Simulation summary

Crystal & Space group & Case & Method & Relative change in volume ΔV/V$_0$ [%] \\
\hline
paraelectric LiNbO$_3$ & - & at 6 gigapascals & PBEsol & -3.548 \\
ordered LiTa$_{0.5}$Nb$_{0.5}$O$_3$ & R3 & at 9 gigapascals & PBEsol & -8.378 \\
α-Ti & P63/mmc & at 12 GPa & PBEsol & -8.329 \\
FeAlO$_3$ & R32 & at 4 gigapascals & PBEsol & -1.828 \\
YCl$_3$ & P6$_3$/m & at 2 gigapascals & r2SCAN & -5.295 \\
Sb$_2$PI & P3m1 & at 4.5 gigapascals & r2SCAN+D3(BJ) & -9.094 \\
TaReSe$_3$Te & P3m1 & at 6 gigapascals & PBE+D3(BJ) & -9.973 \\
Pb5S4Se & I4/mmm & at 3 GPa & LDA & -4.341 \\
SrMnSi2 & I4/mmm & at 4 GPa & PBE & -5.990 \\
RuSn2 & I4/mcm & at 10 GPa & r2SCAN & -6.196 \\
CuIn & R$\bar{3}$m & at 5 gigapascals & PBE & -6.446 \\
ordered Ga$_{0.5}$Al$_{0.5}$BN$_2$ & P3m1 & at 4 gigapascals & rev-vdW-DF2 & -24.60 \\